Zn₄TeSe₃ in R3m by r²SCAN+rVV10 shifted to the HSE06 gap => RI at 589 nm (polarization ⊥ c) 2.72, real part of the refractive index for E ∥ c at 589 nm 2.80
Ce₃TiSb₅ (cerium titanium antimonide) in P6₃/mcm by r²SCAN+rVV10 => net magnetization 0.33 μB per atom
SrNiF₅ (strontium nickel fluoride) in C2/c by r²SCAN+U => calculated direct band gap 1.92 eV
CaAl9ZrO15(BO3) in P63/m by r2SCAN => elastic shear modulus 130 GPa, Young's modulus E 326 GPa, lateral contraction ratio ν 0.25, crystallographic density D_x 4.01 g/cm³, bulk modulus −V(∂P/∂V) 218 GPa, elastic anisotropy (universal index) 0.07; vs observed: density = 4.01 g/cm³ (painite)
Fe₅V₁₄O₃₂ (iron vanadium oxide) in P1 by r²SCAN+U => net magnetization 0.19 μB per atom
Ba2Ir2Ge2B in C2/m by r2SCAN => ε′(633 nm) 4.3, ε_2 at 633 nm 10
Ag₃MnCl₂F₆ in C2/m by r²SCAN+U => number of electrons in occupied 4d states per Ag atom 9.7, Ag 4d-band center vs. E_F (occupied states) -2.10 eV, number of electrons in occupied 3d states per Mn atom 4.6, Mn 3d-band center vs. E_F (occupied states) -5.11 eV, number of electrons in occupied 3p states per Cl atom 5.5, Cl 3p-band center vs. E_F (occupied states) -2.85 eV
YMgGa₂ intermetallic in P4/mmm by r2SCAN => ε_2^inter(0.5 eV) 25, ε_2^inter(0.75 eV) 22, ε_2^inter(1 eV) 19, ε_2^inter(1.25 eV) 20, ε_2^inter(1.5 eV) 33, ε_2^inter(2 eV) 35
Cd(NH₃)₂S in C2/c by r²SCAN+rVV10 => zz component of the Cd electric-field-gradient tensor in its principal axis system -11.7 ×10²¹ V/m², quadrupole asymmetry parameter for cadmium 0.13, zz component of the N electric-field-gradient tensor in its principal axis system -5.56 ×10²¹ V/m², quadrupole asymmetry parameter for nitrogen 0.11, absolute value of eQV_zz/h at the nitrogen nucleus 2.75 MHz, highest N NQR frequency 2.14 MHz
yttrium platinum borocarbide in I4/mmm by r2SCAN => wavelength at the reflectance minimum 580 nm, reflectance at the local minimum of the reflection spectrum 37 %
FeAs₃O₉ in Cc by r²SCAN+U => effective mass of electrons 32.00 m₀
C₂H₉N₂O₅PTi in P2₁/c by r²SCAN+U+rVV10 shifted to the HSE06 gap => direct-transition absorption onset at α = 1 × 10⁴ cm⁻¹ 4.96 eV, calculated absorption edge offset above E_g 0.03 eV, direct-transition absorption onset at α = 10 × 10⁴ cm⁻¹ 5.01 eV, direct-transition absorption coefficient α(589 nm) 0.00 per μm, photovoltaic efficiency limit of a 0.5 μm film from direct optical transitions 0.0 %
Au₄Ge₂Bi₃ in P1̄ by r2SCAN => Au 5d PDOS at E_F (states/eV/Au atom) 0.091, Ge 4s PDOS at E_F (states/eV/Ge atom) 0.082, Ge 4p PDOS at E_F (states/eV/Ge atom) 0.29, Bi 6s PDOS at E_F (states/eV/Bi atom) 0.018, Bi 6p PDOS at E_F (states/eV/Bi atom) 0.60
Fe₂Co₄GaSi (iron cobalt gallium silicide) in R3̄m by r2SCAN (remark: metallic, and in good metals electrons carry most of the heat) => bulk-to-shear modulus ratio 1.90, longitudinal wave velocity 6.75 km s⁻¹, shear sound velocity 3.75 km s⁻¹, v_m 4.18 km s⁻¹, characteristic Debye temperature Θ 557 K, minimum lattice thermal conductivity 1.6 W/(m·K)
ZrTa₄Mo₅ intermetallic in P4/mmm by r2SCAN => elastic modulus c11 339 GPa, elastic modulus c12 163 GPa, elastic modulus c13 149 GPa, elastic modulus c33 330 GPa, elastic modulus c44 43.1 GPa, elastic modulus c66 43.4 GPa
MoNiRh intermetallic in Imm2 by r2SCAN => elastic modulus c11 466 GPa, elastic modulus c12 220 GPa, elastic modulus c13 120 GPa, elastic modulus c22 363 GPa, elastic modulus c23 234 GPa, elastic modulus c33 481 GPa